First-principles data

Calculations on a (010) slab of TiRu₃P₂ in Pmc2₁, #26 (slab thickness = 6.8 Å) with r²SCAN yield a mean distance to the nearest neighbour of 2.319 Å, a distance between the film's outermost nuclei of 5.139 Å and a shortest distance between two atoms of 2.213 Å.